First-principles data

Q: What does DD-PBE0 on HSE06 geometries give for Re on Si's site in diamond cubic Si [Fd-3m] (charge +1, spin 1, about Td symmetry, nucleus: Re with 4 Si at 2.41 Å, part of the defect and with the most spin) (remark: transition-metal guests' couplings missed their lab check; the orbital term is left out, and may be large)?
A: The isotropic ¹⁸⁷Re hyperfine coupling a is -62.2 MHz and the axial ¹⁸⁷Re hyperfine coupling b (A∥ = a + 2b) is 0.00 MHz.